Calculated properties

An O vacancy (charge +1; the missing O was bonded to 1 Ga and 2 Zn; nearest metals Ga at 1.7 Å, Zn at 2.0 Å, Zn at 2.1 Å, Zn at 2.9 Å and Zn at 3.8 Å) in gallium zinc oxide (amorphous, 1 Ga per 1 Zn) was studied in r2SCAN (remark: not checked against measurements; a learned potential made the glass; this form is never the stable one in HSE06), where its overall ESR hyperfine broadening from In, Ga and H nuclei (standard deviation σ) equals 90.3 mT, its second-moment width √M_2 of the full In, Ga and H ESR hyperfine envelope omitting the nucleus with the largest share of M_2 equals 2.2 mT and its normalized participation ratio of the spin density (~160-atom cell) equals 0.037.

Within r2SCAN, an O vacancy (charge +1; the missing O was bonded to 1 Ga and 3 Zn; nearest metals Zn at 1.4 Å, Ga at 1.6 Å, Ga at 3.2 Å, Zn at 3.2 Å and Ga at 3.6 Å) in amorphous In-Ga-Zn oxide (In:Ga:Zn = 1:3:2) (remark: not checked against measurements; a learned potential made the glass; this form is never the stable one in HSE06) is found to have an overall ESR hyperfine broadening from In, Ga and H nuclei (standard deviation σ) of 37.5 mT, a second-moment width √M_2 of the full In, Ga and H ESR hyperfine envelope omitting the nucleus with the largest share of M_2 of 2.8 mT and a normalized participation ratio of the spin density (~170-atom cell) of 0.044.

An O vacancy (charge +1; the missing O was bonded to 2 In and 2 Zn; nearest metals Zn at 2.0 Å, In at 2.1 Å, In at 2.3 Å, Zn at 2.5 Å and In at 3.2 Å) in amorphous In-Ga-Zn-O (In:Ga:Zn = 1:1:2) was studied in LAK on r2SCAN geometries (remark: not checked against measurements; a learned potential made the glass; this form is never the stable one in HSE06), where its overall ESR hyperfine broadening from In, Ga and H nuclei (standard deviation σ) equals 181.5 mT, its second-moment width √M_2 of the full In, Ga and H ESR hyperfine envelope omitting the nucleus with the largest share of M_2 equals 66.2 mT and its normalized participation ratio of the spin density (~160-atom cell) equals 0.100.

An O vacancy (charge +1; the missing O was bonded to 2 Ga and 1 Zn; nearest metals Ga at 1.6 Å, Zn at 2.0 Å, Ga at 2.5 Å, Zn at 2.9 Å and Ga at 3.1 Å) in gallium zinc oxide (amorphous, 2 Ga per 1 Zn) was studied in LAK on r2SCAN geometries (remark: not checked against measurements; a learned potential made the glass; this form is never the stable one in HSE06), where its overall ESR hyperfine broadening from In, Ga and H nuclei (standard deviation σ) equals 103.4 mT, its second-moment width √M_2 of the full In, Ga and H ESR hyperfine envelope omitting the nucleus with the largest share of M_2 equals 3.9 mT and its normalized participation ratio of the spin density (~170-atom cell) equals 0.031.